Simulation summary

1. ordered InP₀.₂₅As₀.₂₅Sb₀.₅ (I4̄, tetragonal): DFT-LDA (remark: doubtful: it includes the strain energy of another functional's geometry) formation energy -0.12 eV per atom
2. LaTi2GaC (P4/mmm): PET-OMat-S (machine-learned potential) formation energy -0.23 eV per atom
3. BaBe2N2 (I4/mcm): DFT (PBEsol) (remark: without LO-TO splitting) highest zone-center phonon frequency 1011 cm⁻¹
4. Ti₂HfO₆ (Cm, monoclinic): DFT-LDA (remark: doubtful) mean electron effective mass 1.68 electron masses
5. AlAg₂Sr₂ (Immm, orthorhombic): MS-B86bl volume 27.9 Å³ per atom
6. AuAgPt₈ (P2/m, monoclinic): PET-OMat-S (machine-learned potential) shear modulus (Hill average) 45.04 GPa, Young's modulus (Hill average) 126.2 GPa, highest zone-centre vibration of the computed cell 193.7 cm⁻¹, energy of mixing from Pt4Ag and Pt4Au in the R-3m structure -5.144 meV/atom, Poisson's ratio (Hill average) 0.401, longitudinal speed of sound in a polycrystal 3.752 km/s
7. VNbCa₃O₈ (Cm, monoclinic): N12 (remark: doubtful: the cell and its end members may not have kept one structure) energy of mixing from Ca3V2O8 and Ca3Nb2O8 in the C2/m structure 9.686 meV/atom
8. AgCuBa₂O₃ (Cm, monoclinic): DFT (r2SCAN) volume 21.9 Å³ per atom
9. ZnK₂GeO₄ (I4̄, tetragonal): BEEF-vdW volume 16.2 Å³ per atom
10. Zr2Ti2PbAs (I4mm): DFT (PBEsol) formation energy -0.62 eV per atom
11. HfTaSe4 (C2/m): MS0 density of states within about 0.4 eV of the Fermi level 0.338 states/eV per atom
12. Ge₅Si₂C (P3m1, trigonal): HISS volume 18.9 Å³ per atom
13. ordered Hf₀.₇₅Ti₀.₂₅NBr (Pm, monoclinic): HSE06+D3(BJ) mean electron effective mass 1.02 electron masses
14. SrCa3Bi6 (C2): MACE-MPA-0 (machine-learned potential) volume 34.5 Å³ per atom
15. SnCu₂CdTe₃Se (Cm, monoclinic): vdW-DF3-opt1 formation energy -0.18 eV per atom
16. AgRbBr₂ (R3̄m, rhombohedral), in the RbKBr₂ lattice: GW (G0W0 from r2SCAN) calculated smallest direct gap 4.240 eV